Simulation summary

Formula, Space group, Theory, Remark, Formation energy referenced to the P-4m2 phases of HfZr3O8 and HfTi3O8 [meV/atom]
ordered Hf0.25Zr0.5Ti0.25O2, Pmm2, DFT-PBE, doubtful: the cell and its end members may not have kept one structure, 23.38